We ran r2SCAN+rVV10 on the etch step H(g) → H (on the site's neighbour N), with the surface's Si-N parted (the first reaction of H• near the Si-N back bond of (*N)2SiF2; once the site has reacted with 1 HF) on amorphous Si3N4 with 4.3 × 10¹⁴ F/cm² and 4.3 × 10¹⁴ NH/cm² (near the site: one N that starts bonded to Si at 1.72, Si at 1.74 and Si at 1.77 Å, 1.16 nm² cell) (remark: one patch of a glass that a learned potential made; one site of one small amorphous model; the surface is metastable, as it has a lower form) and found that its N-H distance at the transition state (a bond that the reaction forms) is 1.25 Å and its lower bound on the transition state's imaginary frequency is 1063 cm-1.

When the reaction NH2* → NH* + H* (ligand's decomposition on a metal; following NH3 → NH2* + H) on bare Ta(110) facet (periodic surface cell, 1.23 nm²) is calculated with r2SCAN+rVV10, the N-H distance at the transition state (a bond that the reaction breaks) is 1.26 Å and the lower bound on the transition state's imaginary frequency is 949 cm-1.